Simulation summary

As replacing Si in SiSeS (P21/c) was studied in the study of a defect (r²SCAN+rVV10, against HSE06's band edges), where its mid-gap defect formation energy in the most favourable chemical-potential limit equals 1.15 eV.

Within HSE, GaSrH5 (Pnma) is found to have a calculated smallest valence-to-conduction band separation at the same k-point of 4.74 eV and a calculated band gap including spin-orbit coupling of 4.60 eV.